{"formula": "Ag2BeSnS4", "sg": "I-42m", "xc": "a fit to the RPA's screening (on r2SCAN's bands)", "screening parameter μ [Å⁻¹]": 1.27}
{"formula": "MgNi", "sg": "Pm-3m", "case": "(110) surface", "xc": "DFT-r2SCAN", "hydrogen adsorption energy calculated with the r²SCAN functional [eV]": -0.80, "sulfur adsorption energy calculated with the r²SCAN functional [eV]": -2.454, "difference in adsorption energies (H minus S) at the r²SCAN level [eV]": 1.65}
{"formula": "Na2PdP2O7", "sg": "C2/c", "xc": "r2SCAN+rVV10", "D_calc [g/cc]": 3.60, "energy relative to the most stable decomposition products [meV/atom]": -7, "crystal binding energy relative to isolated atoms [eV per atom]": 4.95}
{"formula": "Ba3SrTi4O12", "sg": "I4mm", "xc": "r2SCANh", "mean atomic volume [Å3/atom]": 12.6}
{"formula": "Pb7In16HfO40", "sg": "Fmm2", "xc": "DFT-HSE06", "calculated E_g (with SOC) [eV]": 1.82}
{"formula": "Mg2InSbN4", "sg": "Pc", "case": "(230) surface", "xc": "r2SCAN+rVV10", "remark": "may be polar", "E_surf [J m⁻²]": 1.74}
{"formula": "LiPt2Bi4", "sg": "R-3m", "xc": "optB86b-vdW", "formation energy [eV per atom]": -0.30}
{"formula": "Sn5S6", "sg": "C2/m", "case": "(100)-oriented surface", "xc": "r2SCAN+rVV10", "ionization energy [eV]": 5.43}
{"formula": "CuAu-ordered InGaSb2", "case": "Co dopant on a Ga site (Co_{Ga})", "xc": "the study of a defect (r2SCAN+rVV10, against HSE06's band edges)", "defect formation energy at mid-gap under the most favorable growth conditions [eV]": 1.28}
{"formula": "Ba16Zr3Ti12WO48", "sg": "R3m", "xc": "r2SCANh", "D_calc [g/cc]": 6.25, "energy relative to the most stable decomposition products [meV/atom]": 11}
{"formula": "Fe3Rh", "sg": "Fm-3m", "xc": "DFT-r2SCAN", "K_0 [GPa]": 205}
{"formula": "Na2Zn2Se3", "sg": "C2/c", "xc": "DFT-HSE06", "calculated min. direct gap [eV]": 2.61}
{"formula": "Mg3Se2S", "sg": "Cc", "xc": "DFT-HSE06", "calculated min. direct gap [eV]": 3.80, "calculated E_g (with SOC) [eV]": 3.70, "D_calc [g/cc]": 2.90, "energy relative to the most stable decomposition products [meV/atom]": 15}
{"formula": "AlAsO3", "sg": "Pnma", "xc": "the study of doping limits (r2SCAN, against HSE06's band edges)", "p-type Fermi-level pinning energy above the valence-band maximum [eV]": 0.39, "n-type doping limit below the conduction band minimum [eV]": 3.55}
{"formula": "Pt3Ge2", "sg": "Pnma", "case": "(101)-oriented surface", "xc": "DFT-r2SCAN", "E_surf [J m⁻²]": 1.10}
{"formula": "Tl3LaO6", "sg": "Ia-3", "xc": "DFT-r2SCAN", "mean atomic volume [Å3/atom]": 15.8}
{"formula": "SrRh4As3", "sg": "P4/mmm", "xc": "DFT-r2SCAN", "K_0 [GPa]": 108}
{"formula": "BiS2", "sg": "C2/m", "case": "(010)-oriented surface, atoms: as cut", "xc": "r2SCAN+rVV10", "IE (semilocal DFT) [eV]": 5.17, "electron affinity (semilocal DFT) [eV]": 3.91}
{"formula": "AlB2-type ZrB2", "observed": "density = 6.17 g/cm³ (ceramic, hot-pressed), cohesive energy = 484.15 kcal/mol, or 6.9983 eV per atom (derived from the formation enthalpy)", "xc": "DFT-r2SCAN", "D_calc [g/cc]": 6.07, "energy relative to the most stable decomposition products [meV/atom]": -279, "crystal binding energy relative to isolated atoms [eV per atom]": 7.07, "total density of states (TDOS) at E_F [per eV per atom]": 0.09}
{"formula": "Ca2GeO4", "sg": "Pnma", "case": "start: r²SCAN", "xc": "G₀W₀@r2SCAN", "G0W0-corrected r2SCAN minimum direct band gap [eV]": 6.64, "lowest direct bandgap relative to the fundamental bandgap (one-shot GW from r2SCAN) [eV]": 0.15}
{"formula": "LiCN", "sg": "Pnma", "xc": "DFT-r2SCAN", "G [GPa]": 4, "modulus of elasticity in tension [GPa]": 11}
{"formula": "Zn3BeTe4", "sg": "I-42m", "case": "(110)-oriented surface, against: water", "xc": "HSE06, as a correction to r2SCAN+rVV10", "ionisation energy calculated with HSE06 [eV]": 5.64, "electron affinity (EA) from the HSE06 hybrid functional [eV]": 2.85}
{"formula": "Zr6CoSb2", "sg": "P-62m", "xc": "DFT-r2SCAN", "G [GPa]": 71, "modulus of elasticity in tension [GPa]": 178}
{"formula": "Hf2Al", "sg": "I4/mcm", "xc": "DFT-r2SCAN", "Wulff shape elongation": 1, "ECS flatness": 1.026, "⟨γ⟩_Wulff [J m⁻²]": 1.97, "energy of formation for a particle 5 nanometres in size [eV per atom]": -0.002, "Wadell sphericity of the Wulff polyhedron": 0.97}
{"formula": "Ta3C2", "sg": "P-3m1", "case": "(01-17)-oriented surface", "xc": "DFT-r2SCAN", "fluorine adsorption energy calculated with the r²SCAN functional [eV]": -2.53}
{"formula": "α-WB", "sg": "I41/amd", "case": "(100) surface, slab: large", "xc": "RPBE", "DFT-RPBE adsorption energy E_ads of H [eV]": -0.77}
{"formula": "CoZn3", "sg": "I4/mmm", "case": "(001)-oriented surface", "xc": "DFT-r2SCAN", "E_vac − E_F [eV]": 4.08}
{"formula": "TlTiSbO6", "sg": "P312", "xc": "DFT-r2SCAN", "calculated energy band gap [eV]": 2.03}
{"formula": "ZrSe2S", "sg": "P21/m", "xc": "r2SCAN+rVV10", "total magnetic moment per atom [μ_B/atom]": 0.00}
{"formula": "Sr2GeO4", "sg": "Pna21", "case": "Mn interstitial defect (Mn_{i})", "xc": "r2SCAN, against HSE06's band edges", "donor ionisation energy (E_C − E_D) [eV]": 1.22, "acceptor ionisation energy (E_A − E_V) [eV]": 4.66, "ionisation energy of the defect's deepest level with respect to the closer band edge [eV]": 1.87}
{"formula": "cubic CaZrO3", "sg": "Pm-3m", "observed": "CaZrO3 (Pnma): Young's modulus = 180 GPa (ceramic)", "xc": "DFT-r2SCAN", "G [GPa]": 91, "modulus of elasticity in tension [GPa]": 231}
{"formula": "Tl24CdZn7Cl40", "sg": "I-4m2", "xc": "HSEsol", "calculated energy band gap [eV]": 3.90}